Crystal	Symmetry	Case	Theory	Remark	Zero-phonon energy for electron capture at a centre of charge +1 [eV]	dFC (electron capture, initial charge state +1) [eV]	Average phonon energy for electron capture in charge state +1 [meV]	Lower limit on the Huang–Rhys factor for electron capture by a center of charge +1	Classical electron capture barrier for charge state +1 [eV]	Eem (radiative e⁻ capture, initial charge +1) [eV]
ordered Ga0.125Al0.875N	#8	Cr_Al defect, ordered compound, not a random alloy, Wyckoff site 4b, 4 × N at d_avg = 1.89 Å	DD-RSH-CAM	this method missed its lab check on levels	3.60	1.00	95	10.6	1.68	2.60